{"compound": "Ta2MnS4", "space_group": "P-3m1", "method": "r2SCAN+rVV10", "formation energy per atom [eV atom⁻¹]": -1.15}
{"compound": "InPtLi2", "space_group": "F-43m", "method": "DFT (PBEsol)", "formation energy per atom [eV atom⁻¹]": -0.56}
{"compound": "thorium(IV) silicate", "space_group": "I41/amd", "lab value": "formation enthalpy -2117.5 kJ/mol (thorite, 298.15 K)", "method": "r2SCAN+rVV10", "formation energy per atom [eV atom⁻¹]": -3.67}
{"compound": "CeZrPd4Si4", "space_group": "P4/mmm", "method": "DFT (r2SCAN)", "formation energy per atom [eV atom⁻¹]": -0.86}
{"compound": "AlMgY3", "space_group": "P42nm", "method": "DFT (r2SCAN)", "formation energy per atom [eV atom⁻¹]": -0.18}
{"compound": "ZnZr4Si", "space_group": "P4/mcc", "method": "DFT (r2SCAN)", "formation energy per atom [eV atom⁻¹]": -0.50}
{"compound": "TeSeCl", "space_group": "C2/m", "method": "r2SCAN+rVV10", "formation energy per atom [eV atom⁻¹]": -0.31}
{"compound": "lanthanum gallium garnet", "space_group": "Ia-3d", "method": "DFT (r2SCAN)", "formation energy per atom [eV atom⁻¹]": -2.75}
{"compound": "HgSb2", "space_group": "P-3m1", "method": "r2SCAN+rVV10", "formation energy per atom [eV atom⁻¹]": 0.04}
{"compound": "AgIrNd2", "space_group": "P21/m", "method": "DFT (PBEsol)", "formation energy per atom [eV atom⁻¹]": -0.46}
{"compound": "Cr2Ta2O11", "space_group": "R-3m", "method": "r2SCAN+U", "formation energy per atom [eV atom⁻¹]": -2.33}
{"compound": "PbCaTe2", "space_group": "R-3m", "method": "DFT (r2SCAN)", "formation energy per atom [eV atom⁻¹]": -1.19}
{"compound": "V2TiO6", "space_group": "Cm", "method": "r2SCAN+U", "formation energy per atom [eV atom⁻¹]": -2.65}
{"compound": "ordered AlSb0.5P0.5", "space_group": "I-42d", "method": "DFT (r2SCAN)", "formation energy per atom [eV atom⁻¹]": -0.47}
{"compound": "Ga9CdSb9Se", "space_group": "R3m", "method": "HSE06+D3", "formation energy per atom [eV atom⁻¹]": -0.23}
{"compound": "Ga5CoNd", "space_group": "P4/mmm", "method": "DFT (r2SCAN)", "formation energy per atom [eV atom⁻¹]": -0.43}
{"compound": "MgK2GeTe4", "space_group": "I-42m", "method": "r2SCAN+rVV10", "formation energy per atom [eV atom⁻¹]": -0.85}
{"compound": "ordered PbSe0.25S0.75", "space_group": "R-3m", "method": "r2SCAN+rVV10", "formation energy per atom [eV atom⁻¹]": -0.67}
{"compound": "Cd2CuBO4", "space_group": "I-42m", "method": "hybrid DFT (HSE06)", "formation energy per atom [eV atom⁻¹]": -1.30}
{"compound": "Hg2GeSiP4", "space_group": "I-4", "method": "DFT (r2SCAN)", "formation energy per atom [eV atom⁻¹]": -0.07}
{"compound": "HfSeI", "space_group": "Pmmn", "method": "rev-vdW-DF2", "formation energy per atom [eV atom⁻¹]": -1.10}
{"compound": "Co6FeMn", "space_group": "Amm2", "method": "DFT (r2SCAN)", "formation energy per atom [eV atom⁻¹]": -0.11}
{"compound": "LaTb2Se4", "space_group": "I-42d", "method": "r2SCAN+rVV10", "formation energy per atom [eV atom⁻¹]": -2.18}
{"compound": "Sc4SbS2", "space_group": "Cmcm", "method": "r2SCAN+rVV10", "formation energy per atom [eV atom⁻¹]": -1.61}